We ran PET-MAD-S 1.6 (machine-learned potential) on monoclinic Ra2SrWO6 in C2/m (remark: without LO-TO splitting) and found that its highest optical phonon frequency at Γ is 763 cm⁻¹. We ran r²SCAN+D3(BJ) on monoclinic hafnium triselenide in P2_1/m (uniaxial [010] strain of +0.75%) and found that its volume per atom is 23.7 Å³/atom. We ran PBEsol on monoclinic LaPdGa in C2/m (remark: without LO-TO splitting) and found that its highest optical phonon frequency at Γ is 186 cm⁻¹. We ran r²SCAN on hexagonal WC in P-6m2 and found that its lattice parameter along the a axis is 2.912 Å, its c is 2.836 Å, its theoretical density is 15.62 g/cm3, its mean nearest-neighbour distance is 2.199 Å, its minimum first-shell distance around W is 2.199 Å and its distance from W to its farthest first-shell neighbor is 2.199 Å. Experimentally, it has a = 2.91, c = 2.84 Å (hexagonal) and a density of 15.6 g/cm³ (ceramic, hot-pressed). When CsCl-type RuZr is calculated with HSE06, the theoretical bandgap energy is 0.00 eV. We ran r²SCAN on orthorhombic HfNi5 in Cmmm (using the HfPd5 cell parameters) and found that its electronic DOS in a window of about ±0.2 eV centered on the Fermi energy is 1.047 states/eV per atom, its spin polarisation of the electronic states near the Fermi level is -62.95 % and its highest spin moment of any atom is 0.629 μ_B. When rhombohedral Y2NO in R-3m is calculated with MACE-MPA-0 (machine-learned potential), the lowest ω_opt(Γ) (< 0 if imaginary) is 142.1 cm⁻¹. We ran PBEsol on rhombohedral LaCuSi2 in R-3m and found that its directionally averaged resistivity–mean free path product is 22.68 10⁻¹⁶ Ω m², its in-plane ρλ product is 19.81 10⁻¹⁶ Ω m², its out-of-plane (c-axis) ρλ product is 31.95 10⁻¹⁶ Ω m², its Poisson's ratio νH in the Hill approximation is 0.311, its polycrystalline longitudinal sound velocity is 5.235 km/s and its S-wave velocity of the polycrystalline material is 2.740 km/s.